A Zn atom (bonded to 4 O; 3.90 Å from the defect) at interstitial H (charge -1; as a hydroxyl; nearest metals Zn at 2.4 Å, Zn at 2.4 Å, Zn at 2.7 Å, Zn at 2.7 Å and Zn at 3.0 Å) in amorphous In-Zn oxide (In:Zn = 1:5) was studied in HSE06 on r2SCAN geometries (remark: such values missed their lab check; a learned potential made the glass; it may ionize in a larger cell; metals trap two of the electrons, and in HSE06 such forms are almost never as stable as charge +1; includes a lasting rearrangement of the glass), where its nuclear quadrupole coupling constant C_Q of ⁶⁷Zn equals 19.9 MHz.